Compound  System  Method  Remark  Isotropic ⁴⁷Ti hyperfine coupling a [MHz]  Axial ⁴⁷Ti hyperfine coupling b (A∥ = a + 2b) [MHz]  Quadrupole coupling eQVzz/h of ⁴⁷Ti [MHz]  Net spin on the atom (in its Voronoi cell) [electrons]
anatase TiO2  Al replacing Ti complexed with H at an interstitial site (Al_Ti–H_i), charge +1, spin 1/2, about Cs symmetry, nucleus: Ti with 6 O at 1.85 to 2.08 Å, 2.08 Å from the atom with the most spin  PBEsol on HSE06 geometries  a lower, rearranged state exists  2.60  -0.15  17.2  -0.021